Simulation summary

KNa2O4V in I-42m, point defect Hg_Na, 1/8 substitution by DFT (PBEsol) -> calculated largest E_g near the Fermi energy 1.712 eV, calculated HOMO-LUMO energy gap ΔE_HL 0.151 eV